Calculated properties

Crystal; Space group; System; Method; Remark; Result
tetragonal LaCoNiP2; I-4m2; (100) slab, 5.7 Å thin film; HSE12; -; calculated band-gap energy 0.0 eV
WSi2C3; -; (010) surface slab, thickness t ≈ 14 Å (ordered-cell indices), Sn substitution at the outermost C sites; HSE; -; calculated band-gap energy 0.0 eV
trigonal Sn2GeSi; P-3m1; (10-10) slab, H-terminated 11.0 Å slab; r²SCAN; -; work function Φ 4.2 eV
Rb3FeO3; C2/m; Co substituting for Fe, 1 in 6; r²SCAN; -; "total spin moment m_s of the cell 1 μ_B; maximum site-projected spin moment 3.712 μ_B"
trigonal Rb2AgCoCl6; P-3m1; (10-10) slab, 5.9 Å thin film; PBEsol+U; doubtful: it includes the strain energy of another functional's geometry; γ_surf 0.1 J/m2
tetragonal Sc2Cu2In; P4/mbm; (100) slab, 10.7 Å thin film; r²SCAN+D3(BJ)+SOC; -; γ_surf 1.9 J/m2
rhombohedral CdAl4Sb4S; R3m; -; SevenNet-0 (machine-learned potential); -; wavenumber of the lowest-lying optical phonon at the Brillouin zone centre (negative if imaginary) 29.52 cm^-1
trigonal Ru3Co2Ni; P3m1; (11-20) slab, 7.9 Å thin film; r²SCAN; doubtful; work function Φ 4.3 eV
monoclinic Fe8Co2Si; C2/m; (100) slab, 13.7 Å thin film; r²SCAN; doubtful: it includes the strain energy of another functional's geometry; γ_surf 2.8 J/m2
rhombohedral La8SnBi4Te3; R-3m; Sb replacing Bi (Sb_Bi) (site 1 of 2), 1/8 substitution; PET-OMat-S (machine-learned potential); -; ΔE_sub -0.5 eV
monoclinic Ti2Cr2C3; C2/m; (001) slab, 9.6 Å thin film; r²SCAN; doubtful; "spin polarization P close to the Fermi level 36.55 %; maximum site-projected spin moment 2.127 μ_B"
monoclinic ScMoO4F; C2/m; -; LDA; doubtful; reciprocal of the direction-averaged inverse hole effective mass 4.117 m0
Ga3B5N7As; R3m; -; HSE06+D3(BJ); -; electronic DOS in a window of about ±0.4 eV centered on the Fermi energy 0.046 states/eV per atom
tetragonal FePd4; I4/m; -; HSE; -; magnetization M 0.9 μB/atom
Ta2WSnS8; P1; Se substituting for S (site 4 of 8), 1 in 16; MACE-MPA-0 (machine-learned potential); doubtful: it includes the strain energy of another functional's geometry; ΔE_sub 0.2 eV
Ga3Al2NP4; Cm; (010) surface, 3.7 Å film; rMS-RPBEl; -; CBM depth below vacuum 3.3 eV
monoclinic Sc5Ga3; C2/m; Lu replacing Sc (Lu_Sc) (site 3 of 4), 1/20 substitution; HSE; -; ΔE_sub 0.0 eV
Cu2SiTe4; I-42m; I substituting for Te, 3.12% I; LDA; -; electronic DOS in a window of about ±0.4 eV centered on the Fermi energy 0.603 states/eV per atom
delta-FeAl3Si2; Pbcn; Bi replacing Si (Bi_Si), 1/8 substitution; r²SCAN+rVV10; -; electronic DOS in a window of about ±0.4 eV centered on the Fermi energy 0.232 states/eV per atom
cubic Fr2NaInF6; Fm-3m; -; HSE; -; calculated band-gap energy 7.3 eV
orthorhombic RbKAuSb; Amm2; Te replacing Sb (Te_Sb) (10-fold site), 1/8 substitution; r²SCAN+D3(BJ); -; ΔE_sub -0.1 eV
TaRu5; C2/c; neutral Ta vacancy, 36-atom cell, Ru-rich; PET-MAD-S 1.6 (machine-learned potential); -; defect formation energy 2.9 eV
Ir2Ag3PtNi2Al8; Amm2; -; PET-OMat-S (machine-learned potential); -; atomic volume 14 Å³/atom
orthorhombic VW2Si6; C222; neutral missing vanadium atom (Va_V), relative to the pure elements, supercell of 36 atoms; HSE; doubtful: it includes the strain energy of another functional's geometry; defect formation energy 3.4 eV
Hf2PtS3Se3; Cm; -; MACE-MPA-0+D3(BJ) (machine-learned potential); -; enthalpy of formation -1.1 eV per atom
tetragonal YRhAu2; I-4m2; neutral Y-on-Au antisite defect (Y_Au) (site 2 of 2), 32-site supercell; GGA-PBEsol; -; electronic DOS in a window of about ±0.4 eV centered on the Fermi energy 0.427 states/eV per atom
tetragonal In3BiTe4; I4/mmm; (100) slab, 15.6 Å thin film; HSE; -; calculated band-gap energy 0.0 eV
tetragonal YPt2GaGe; P4/nmm; (100) slab, 4.1 Å thin film; HSE; -; work function Φ 3.8 eV
InAl3P3Sb; R3m; (11-20) surface, 6.1 Å film; r²SCAN; -; CBM depth below vacuum 4.9 eV
orthorhombic In5Bi2Te; Fmm2; neutral missing In atom (V_In) (next to 4 In and 1 Te), relative to the pure elements, supercell of 32 atoms; BEEF-vdW; doubtful: it includes the strain energy of another functional's geometry; defect formation energy 0.0 eV
monoclinic Ti2WCu4Al; P21/m; -; PET-OMat-S (machine-learned potential); -; enthalpy of formation 0.0 eV per atom
SrPd2Si2; I4/mmm; (100) surface, 8.5 Å film; GGA-PBEsol; -; work function Φ 3.8 eV